Computed values

Within r2SCAN+SOC, CB electrons in SrBi2O6 (P-31m) is found to have a S at carrier concentration 1e+18 cm⁻³ and T = 900 K of -532 μV K⁻¹, a S at carrier concentration 1e+19 cm⁻³ and T = 900 K of -335 μV K⁻¹ and a S at carrier concentration 1e+20 cm⁻³ and T = 900 K of -156 μV K⁻¹.
Within HSE06+SOC, CB electrons in Hf2ZrNi4Bi4 (I-42m) is found to have a S at carrier concentration 1e+18 cm⁻³ and T = 900 K of -138 μV K⁻¹, a S at carrier concentration 1e+19 cm⁻³ and T = 900 K of -380 μV K⁻¹, a S at carrier concentration 1e+20 cm⁻³ and T = 900 K of -287 μV K⁻¹ and a S at carrier concentration 1e+21 cm⁻³ and T = 900 K of -126 μV K⁻¹.
Within r2SCAN meta-GGA, MgZnS2 (Pmc21) (temp. 600 K) is found to have a phonon frequency below which 50% of the heat is carried of 50 1/cm and a phonon frequency below which 90% of the heat is carried of 131 1/cm.
Within r2SCAN+SOC, free holes in HfCuGe (I4/mmm) (remark: The undoped crystal's own electrons and holes change the coefficient by 10 μV/K or more up to 10²¹ per cm³ at 300 K, up to 10²¹ at 600 K and up to 10²¹ at 900 K, and the second set's often at heavier doping and lower temperature too. Those values hang on the overlap, and on giving electrons and holes the same relaxation time. HSE06 gives these bands no gap) is found to have a S at carrier concentration 1e+18 cm⁻³ and T = 300 K of 0 μV K⁻¹, a S at carrier concentration 1e+19 cm⁻³ and T = 300 K of 0 μV K⁻¹, a S at carrier concentration 1e+20 cm⁻³ and T = 300 K of 0 μV K⁻¹ and a S at carrier concentration 1e+21 cm⁻³ and T = 300 K of 0 μV K⁻¹.
Within r2SCAN meta-GGA, La3BiO3 (C2/m) (at 600 K) is found to have a frequency at 50% cumulative lattice thermal conductivity for 100 nm grains of 45 1/cm and a frequency at 90% cumulative lattice thermal conductivity for 100 nm grains of 151 1/cm.
AlIrF6 (R-3) was studied in r2SCAN meta-GGA, where its optical dielectric constant equals 2.58, its ionic dielectric constant ε_ion equals 2.06, its n equals 1.61, its birefringence equals 0.024, its normal-incidence reflectivity from ε∞ equals 0.054 and its clamped-ion polarisability equals 7.43 Å³ per formula unit.
CsMgSb (P4/nmm) was studied in r2SCAN+rVV10, where its 1D u_rms(Cs) at 298 K equals 0.145 angstrom, its 1D u_rms(Mg) at 298 K equals 0.121 angstrom and its 1D u_rms(Sb) at 298 K equals 0.113 angstrom.
BaAlSi5O2N7 (P1) was studied in r2SCAN meta-GGA (remark: signs depend on the cell's orientation), where its d11 coefficient equals 2.6 pC/N, its d12 coefficient equals -0.5 pC/N, its d13 coefficient equals 1.3 pC/N, its d14 coefficient equals -10.2 pC/N, its d15 coefficient equals -0.2 pC/N and its d16 coefficient equals -0.7 pC/N.
Within r2SCAN+SOC, AgBiZnO4 (Imma) (remark: The undoped crystal's own electrons and holes change the coefficient by 10 μV/K or more up to 10²¹ per cm³ at 300 K, up to 10²¹ at 600 K and up to 10²¹ at 900 K, and the second set's often at heavier doping and lower temperature too. Those values, of which some even have their sign reversed, hang on the overlap, and on giving electrons and holes the same relaxation time. r2SCAN can close a real gap. HSE06 gives these bands a gap of 0.37 eV; The holes are so heavy that they may hop rather than move in bands, which the calculation assumes) is found to have an intrinsic Scc(300 K) of -43 μV K⁻¹, an intrinsic Scc(600 K) of -60 μV K⁻¹ and an intrinsic Scc(900 K) of -68 μV K⁻¹.
Within r2SCAN meta-GGA, CsPbF3 (R3c) is found to have a minimum Pb–F interatomic distance of 2.32 angstrom and a minimum Cs–F interatomic distance of 3.07 angstrom.
Within r2SCAN meta-GGA, tetragonal Pt2Si is found to have a F_vib(50 K) of 35 meV per atom, a F_vib(100 K) of 31 meV per atom, a F_vib(200 K) of 12 meV per atom, a F_vib(298 K) of -17 meV per atom, a F_vib(600 K) of -147 meV per atom and a F_vib(1000 K) of -379 meV per atom.
chalcopyrite CuAlSe2 (I-42d) was studied in r2SCAN meta-GGA, where its coefficient of thermal expansion (CTE) in the a direction at 300 K equals 10.5 ppm/°C, its thermal expansion coefficient along the b axis at 300 K equals 10.5 ppm/°C and its linear thermal expansion coefficient along the c axis at 300 K equals 5.4 ppm/°C.